{"formula": "Ti(N(CH3)2)4 adsorbed on Si-terminated C54-TiSi2(111) precovered with 3.9 N(CH3)2 per nm²", "case": "1.82 nm² cell", "xc": "RPBE//rev-vdW-DF2", "remark": "the same calculation in rev-vdW-DF2 missed its lab check on clean surfaces; the search may have missed a lower arrangement of the layer; it binds differently on the clean surface", "change in adsorption energy from the clean surface (positive if weaker) [eV]": 0.05}
{"formula": "splitting of surface-bound SiH3Cl into adsorbed SiH3 and one chlorine adatom on the silicon-terminated (10-12) face of TaSi2 precovered with 6.5 iodine atoms per square nanometer", "case": "periodic surface cell of 1.53 square nanometres", "xc": "optB88-vdW//rev-vdW-DF2", "remark": "the same calculation in rev-vdW-DF2 missed its lab check on clean surfaces' barriers; the surface itself rearranges; the layer rearranges into a higher form than its reference, and a lower one may exist; an adsorbed state may be short-lived; the barrier may be far too high, as the path may not begin at the reactant's lowest pose; the search may have missed a lower arrangement of the layer", "reverse activation barrier from the separately adsorbed products [eV]": 0.61}
{"formula": "wolfram (W)", "sg": "Im-3m, cubic", "case": "ordered alloy formed by replacing 1 out of every 16 W atoms with Os, neutral W15Os supercell, space group Pm-3m, uniaxial tension along [100], transverse stresses relaxed", "xc": "DFT (PBEsol)", "true tensile stress (at 12.5% tensile strain) [GPa]": 26.0, "true tensile stress (at 13.8% tensile strain) [GPa]": 25.4, "true tensile stress (at 15% tensile strain) [GPa]": 24.2}
{"formula": "single O atom inserted into amorphous Ni50Zr50", "case": "avg. across cells", "xc": "r2SCAN on a learned potential's geometries", "remark": "a learned potential made the glass; too high, as those sites weren't relaxed in DFT", "median energy of its other sites above the most stable [eV]": 1.70}
{"formula": "amorphous InGaO_x (In/Ga = 1/2)", "case": "O atom (bonded to 2 In and 1 Ga at 1.85 to 2.21 Å), defect-free, melt-quenched sample 6", "xc": "DFT (r2SCAN)", "remark": "such values missed their lab check; a learned potential made the glass; the sign means little, as η is near 1", "quadrupole coupling C_Q of ¹⁷O [MHz]": 5.66, "field-gradient asymmetry η": 0.93}
{"formula": "reaction SiHCl3* → SiHCl2* + Cl* on Si-terminated PtSi(011) (axes b < a < c) precovered with 3.8 CH2CHCH2 per nm²", "case": "periodic surface cell of 1.58 square nanometres", "xc": "optB88-vdW//rev-vdW-DF2", "remark": "the same calculation in rev-vdW-DF2 missed its lab check on clean surfaces' barriers; the barrier may be too high, as the path starts above the reactants' lowest state; the layer rearranges into a higher form than its reference, and a lower one may exist; DFT didn't follow the whole path; the clean surface's value is doubtful", "energy of the transition state less that on the clean surface, both relative to the gas [eV]": 0.80}
{"formula": "luzonite Ga0.75Al0.25As", "case": "In-on-Al substitution, ordered phase of the alloy, optimal growth conditions for incorporation, chemical potentials of 0 eV (In) and -0.47 eV (Al) relative to their elemental references", "xc": "r2SCAN with HSE06 band edges", "remark": "not checked against measurements", "formation energy with Fermi level at valence band top (charge 0) [eV]": 0.17, "formation energy with Fermi level in mid gap [eV]": 0.17}
{"formula": "β-Si3N4(0001) with surface densities of 6.0 NH2/nm² and 6.0 NH/nm²", "case": "etch step (*N)2(*NH)SiF + HF(g) → (*N)(*NH)SiF2 + *NH (HF breaking the Si-N back bond (to *N)), in-plane supercell area: 1.50 nm2", "xc": "HSE06-D3(BJ)//r2SCAN+rVV10", "remark": "not checked against measurements", "adsorption energy before reaction (negative if bound) [eV]": -0.71, "reaction energy (from the separated reactants to the product) [eV]": 0.20, "reaction energy (from the separated reactants to the product, at the best site found) [eV]": -0.06}
{"formula": "clean Ni(111)", "case": "ordered monolayer of the carboxylic acid C7H5F9O2 (R-COOH → RCOO* + ½ H2, R = 1H,1H,2H,2H-perfluorohexyl), molecular coverage 3.21 nm⁻², 1 per periodic cell", "xc": "rev-vdW-DF2", "remark": "this kind of calculation missed its lab check", "monolayer thickness (from the uncoated surface's top atom to the molecules', not counting H) [Å]": 9.9}
{"formula": "MoOCl3···H2O2 precursor complex on the gas-phase protolysis pathway to MoO(OOH)Cl2 + HCl", "case": "S = 1/2", "xc": "ωB97X-D3(BJ)", "Mo-Cl distance (bond that the reaction breaks) [Å]": 2.31, "Mo-Cl Mayer bond order (bond that the reaction breaks)": 0.91, "H-O distance (bond that the reaction breaks) [Å]": 0.99, "H-O Mayer bond order (bond that the reaction breaks)": 0.92, "Mo-O distance (bond that the reaction forms) [Å]": 2.22, "Mo-O Mayer bond order (bond that the reaction forms)": 0.35}
{"formula": "antiparallel bilayer MgCl2 sliding from AbC AcB to AbC BaC stacking", "case": "stacking written from the bottom layer up, anion sites capitalized", "xc": "optB86b-vdW", "remark": "the same calculation in r2SCAN+rVV10 missed its lab check", "width of a shear domain wall (Frenkel-Kontorova model) [nm]": 3.56}
{"formula": "NbN", "sg": "P-6m2", "case": "Zn on N's site, rich limits set by the pure elements or spontaneous vacancies, ignoring other compounds", "xc": "optB86b-vdW on r2SCAN geometries", "remark": "not checked against measurements", "solution energy (Nb-rich, Zn from bulk Zn) [eV]": 5.83, "solution energy (N-rich, Zn from bulk Zn) [eV]": 8.50}
{"formula": "chlorinated (-111)-oriented slab of monoclinic HfO2 with 9.2 × 10¹⁴ chlorine atoms per cm²", "case": "ligand transfer Cl* + Hdmae → dmae* + HCl (dmae = 2-dimethylaminoethoxide), which hands dmae to a top Hf atom (originally bonded to 4 O and 3 Cl), in-plane supercell area: 1.31 nm2", "xc": "rev-vdW-DF2//r2SCAN+rVV10", "remark": "r2SCAN+rVV10 missed its lab check on barriers; a lower path may exist; includes the strain of a crowded layer", "activation barrier (from the adsorbed state) [eV]": 1.17, "transition-state energy (relative to the separated reactants) [eV]": 0.53, "overall barrier (largest rise from any state to a later one, desorption included) [eV]": 1.17}
{"formula": "clean Mo(110)", "case": "surface Mo atom (bonded to 10 Mo, and to W and 2 Cl of the adsorbate; 0.1 Å above the adsorbate-free surface's top heavy atom) beside intact adsorbed WOCl4, coverage 0.89 × 10¹⁴ cm⁻²", "xc": "r2SCAN+rVV10", "remark": "partly dissociated, with a bond stretched by over 18%; at best metastable, as a reacted form is lower", "shortest bond length Mo-Mo [Å]": 2.68, "longest bond length Mo-Mo [Å]": 3.39, "bond length Mo-W (to the adsorbate) [Å]": 2.62, "shortest bond length Mo-Cl (to the adsorbate) [Å]": 2.71, "longest bond length Mo-Cl (to the adsorbate) [Å]": 2.72}
{"formula": "cleavage of CH3C(CH2)CH2* into CH3C(CH)CH2* and H* on the Al/Cu-terminated (101) surface of θ-phase CuAl2", "xc": "harmonic transition-state theory on optB88-vdW//rev-vdW-DF2", "remark": "the same calculation in rev-vdW-DF2 missed its lab check on barriers", "log10 of the backward rate constant in s⁻¹ (300 °C, per site at unit coverages)": 4.0}
{"formula": "OsAl", "sg": "Pm-3m", "case": "Cu migration by the vacancy mechanism, on Os's site, paired with a vacancy of Os", "xc": "DFT (r2SCAN)", "remark": "not checked against measurements; an upper bound; activation energies built on it missed their lab check", "migration barrier (in all three dimensions) [eV]": 3.08, "top of the highest hop in which the guest moves (above the lowest guest-vacancy pair) [eV]": 2.04}
{"formula": "wurtzite AlN co-doped with Ca (25% of cation sites) and Sn (25% of cation sites)", "case": "zero external stress, single Al24Ca12Sn12N48 SQS cell, concerted ferroelectric switching via layered hexagonal geometry", "xc": "DFT (LDA)", "remark": "the same calculation in r2SCAN+rVV10 missed its lab check; real films switch at far lower fields", "intrinsic coercive field from the path's steepest slope (forward) [MV/cm]": 20.8, "intrinsic coercive field from the path's steepest slope (backward) [MV/cm]": 18.0}
{"formula": "amorphous In-Ga-Zn oxide (In:Ga:Zn = 5:1:3)", "case": "nearest metal to an H on metal at an O vacancy holding one H (charge +1)", "xc": "LAK ΔSCF on r2SCAN geometries", "remark": "not checked against measurements; a learned potential made the glass; without the cell's charged background, about 0.2 eV higher per unit of positive charge", "core-level Ga 2p binding-energy shift (relative to its element's mean in the defect-free film, mean over 5 sites where that is Ga) [eV]": 0.41, "core-level Ga 2p binding-energy shift (relative to its element's mean in the defect-free film, lowest of 5 sites where that is Ga) [eV]": 0.21, "core-level Ga 2p binding-energy shift (relative to its element's mean in the defect-free film, highest of 5 sites where that is Ga) [eV]": 0.72}
{"formula": "Si diffusion along the Rh(111)/N-terminated WC-type TaN(0001) coincidence interface", "case": "16:13 supercell match, relative rotation 13.9°, with the strain (1.5% and 1.5%) applied to TaN", "xc": "RPBE", "remark": "the same calculation in r2SCAN missed its lab check; an idealized interface", "segregation energy from its most stable site in bulk Rh (negative if bound) [eV]": -0.30}
{"formula": "clean (2 × 1) Ge(001) surface", "case": "band of the rock of BH2 bonded to two Ge (mixed with the bend of GeH bonded to B and two Ge; one mode per cell) at the reacting site after the step BH3(g) → BH2* + H* (at the two atoms of one dimer (bare Ge and bare Ge)), slab model with a cell area of 2.6 nm²", "xc": "r2SCAN+rVV10", "remark": "other bonds also changed, which the equation doesn't show; the product may have lower forms", "share of the named motion in the band [%]": 77}
{"formula": "aq. reaction producing H2SO4 + SiH(OH)(GeH3)2 from S(O)2(OH)(OOH) + SiH2(GeH3)2", "case": "undissociated species, c = 1 mol/L, pure H2O as implicit solvent only", "xc": "r2SCAN-D4/SMD//B3LYP-D4", "remark": "checked against only a few measurements", "Gibbs energy of reaction at 25 °C [kJ/mol]": -412.7}
{"formula": "the reaction Al(CH3)3Cl* → Al(CH3)2Cl* + CH3* on Al-terminated Ni2Al3(10-11)", "xc": "optB88-vdW//rev-vdW-DF2", "remark": "the same calculation in rev-vdW-DF2 missed its lab check; no saddle, as the path falls straight to the products", "energy of the proposed path's top above the adsorbed reactant [eV]": 0.21}
{"formula": "an extra Mo atom in amorphous Al2SiO5", "case": "charge 0, mean over cells' lowest sites", "xc": "DFT (r2SCAN)", "remark": "a learned potential made the glass", "Bader charge of Mo [e]": 1.42, "net spin moment [μB]": 3}
{"formula": "the reactant complex of the gas-phase abstraction Mo(PhMe)2 + CH3 → Mo(cyclo[C(CH2)CHCHCHCHCH])(PhMe) + CH4", "case": "doublet", "xc": "r2SCAN-D4//ωB97X-D3(BJ)", "remark": "not checked against measurements", "enthalpy at 298 K relative to the separated reactants [kJ/mol]": -4.5}
{"formula": "reaction Ni(CH2CHCH2)(Cp)* → Ni(CH2CCH2)(Cp)* + H* on Si-terminated NiSi2(111) precovered with 15.6 Ni per nm²", "case": "periodic surface cell of 1.15 square nanometres", "xc": "rev-vdW-DF2", "remark": "this method missed its lab check on clean surfaces' barriers; it binds differently on the clean surface; the clean surface's value is doubtful", "energy of the transition state less that on the clean surface, both relative to the gas [eV]": -0.62}
{"formula": "Th diffusion in fcc Ir along the Σ3 (111) symmetric tilt grain boundary with tilt axis [1-10]", "xc": "DFT (PBEsol)", "remark": "the same calculation in r2SCAN missed its lab check", "energy of the substitutional Th above the most stable state of Th there [eV]": 0.00, "energy of the pair of substitutional Th and a vacancy on Ir sites above the most stable state of Th there [eV]": 0.56}
{"formula": "the aqueous cleavage of the B-O bond of B(OH)F-OSi(OH)3 (a cluster model of borosilicate glass) by OH⁻ with N(CH3)4⁺", "case": "3 further explicit waters, etchant at 1 mol/L, its parts already together, associative path", "xc": "LC-ωPBE-D3(BJ)/SMD//B3LYP-D4", "remark": "this method missed its lab check", "Gibbs energy barrier at 25 °C (largest rise from the reactants or any minimum reached first) [kJ/mol]": 62.7, "log10 of the Eyring rate per bond in s⁻¹ (25 °C, 1 mol/L of preassociated etchant)": 1.8}
{"formula": "monoclinic zirconium oxide", "sg": "P21/c, monoclinic", "case": "complex formed by an Al-on-Zr substitution and a N-on-O substitution, charge +3, spin 1/2, on the O site with 3 Zr at a mean 2.09 Å, about C1 symmetry, nucleus: Zr with 7 O at 2.03 to 2.40 Å, 3.38 Å from the atom with the most spin", "xc": "hybrid DFT (HSE06)", "quadrupole coupling eQVzz/h of ⁹¹Zr [MHz]": -40.8, "field-gradient asymmetry η": 0.60, "net spin on the atom (in its Voronoi cell) [electrons]": 0.005, "net s spin on the atom (in its PAW sphere) [electrons]": 0.001, "net d spin on the atom (in its PAW sphere) [electrons]": 0.002}
{"formula": "amorphous 1:1:2 indium-gallium-zinc oxide", "case": "O atom (of a hydroxyl; neighbours Zn at 2.09 Å (which has 4 O), In at 2.16 Å (6 O), In at 2.32 Å (5 O); H at 0.995 Å; 1.0 Å from the defect) at interstitial H (charge +1; as a hydroxyl; nearest metals Zn at 2.5 Å, Zn at 2.5 Å, In at 2.7 Å, In at 2.7 Å and In at 2.7 Å), broadened by 1 eV, energy scale aligned to the experimental peak of ZnO", "xc": "r2SCAN with a full core hole", "remark": "not checked against measurements; a learned potential made the glass; includes a lasting rearrangement of the glass", "peak cross-section of the O K-edge absorption (the only peak) [Mb]": 1.42}
{"formula": "4-cation-layer rutile (P42/mnm) SnO2(110) slab in vacuum", "case": "each face: 1 O sites substituted by 2 Cl per site, 2×1 cell, 43 Å²", "xc": "r2SCAN+rVV10", "remark": "not checked against measurements; the k-mesh can miss a band edge", "ionisation energy (mean of both faces) [eV]": 8.03, "electron affinity (mean of both faces) [eV]": 6.50, "calculated band gap (counting any surface states) [eV]": 1.5}
{"formula": "prereaction complex for the ligand exchange Mo(CH2CHCH2)4(g) + AlCl3(g) → Mo(CH2CHCH2)3Cl(g) + Al(CH2CHCH2)Cl2(g)", "case": "in the singlet electronic state", "xc": "ωB97X-D3(BJ)", "Mo-C distance (bond that the reaction breaks) [Å]": 2.26, "Mo-C Mayer bond order (bond that the reaction breaks)": 1.61, "Al-Cl distance (bond that the reaction breaks) [Å]": 2.11, "Al-Cl Mayer bond order (bond that the reaction breaks)": 1.13, "Mo-Cl distance (bond that the reaction forms) [Å]": 5.13, "Mo-Cl Mayer bond order (bond that the reaction forms)": 0.00}
{"formula": "zircon-type ZrSiO4", "case": "N-on-O substitution, charge +3, spin 1, about C1 symmetry, nucleus: Si with 4 O at 1.58 to 1.77 Å, 2.41 Å from the atom with the most spin", "xc": "hybrid DFT (HSE06)", "remark": "this charge is never the stable one; a lower, rearranged state exists; the isotropic part lacks core polarization", "isotropic ²⁹Si hyperfine coupling a [MHz]": -21.3, "axial ²⁹Si hyperfine coupling b (A∥ = a + 2b) [MHz]": -2.37}